Calculations on monoclinic Pd3Co2In2 (space group C2/m) (-1.5% biaxial strain in the (100) plane) with MVS yield a DOS spin polarization near EF of -57.24 % and a largest single-site spin moment (m_max) of 1.907 Bohr magnetons.